First-principles data

We ran LAK on ZnPd2Y (R-3m, no. 166) (remark: doubtful: it includes the strain energy of another functional's geometry) and found that its total-energy difference E − E_Pmma is -73.67 meV/atom.
We ran DFT-PBEsol on Sn2Ni5 (P4/mmm, no. 123) and found that its bulk modulus K is 161 GPa.
We ran DFT-r2SCAN on LuYN2 (P-3m1, no. 164) (at 8 GPa) and found that its threshold energy for strong absorption (10 per micrometer) is 1.137 eV, its optical reflectivity at a wavelength of 589 nm is 26.00 %, its refractive index at 589 nm is 2.807, its refractive index at 193 nm is 2.462 and its imaginary refractive index (193 nm) is 0.983.
When PbPd5As (P4/mmm, no. 123) (-1.6% equibiaxial strain in (001)) is calculated with DFT (LDA), the mean in-plane stress σ∥ (positive = tensile) is -3.736 GPa.
When WSnO4 (Pnna) (+3.6% shear strain between [010] and [001]) is calculated with DFT-HSE06, the computed smallest valence-to-conduction band gap at the same k-point is 2.197 eV, the strain energy Es is 3.633 meV/atom and the shear stress is 2.334 GPa. In the lab, unstrained WSnO4 (β, P213) shows an optical gap of 2.91 eV (powder, microcubes).
We ran rev-vdW-DF2 on VPtTe4 (P2/m) (on the lattice of TaPtTe4) and found that its computed band gap is 0.0 eV.
We ran DFT-r2SCAN on ordered Cd0.6Zn0.4Se0.6Te0.4 (Cm, no. 8) (-1.5% strain applied along the [100] axis) and found that its mean atomic volume is 28 Å³/atom.
We ran PET-OMat-S (machine-learned potential) on SnCu5Si (P4/mmm, no. 123) (-3% strain applied along the [110] axis) and found that its mean atomic volume is 14 Å³/atom.